Calculated properties

PBEsol on HSE06 bands predicts that n-type conduction in SnGe3O8 in Immm has a drift mobility at 300 K of 330 cm² V⁻¹ s⁻¹, a weighted mobility μ_w at 300 K of 43 cm² V⁻¹ s⁻¹, a diffusivity D (T = 300 K) of 8.5 cm²/s, a τ_m(300 K) of 49 fs, an acoustic-phonon resistivity share ρ_ac/ρ to the nearest 5% of 5 and a m*_cond(300 K) of 0.26 m_e. r²SCAN predicts that BaYGe4N7 in P63mc has a barium phonon band centre of 93 cm-1, an yttrium phonon band centre of 191 cm-1, a germanium phonon band centre of 272 cm-1 and a nitrogen phonon band centre of 540 cm-1.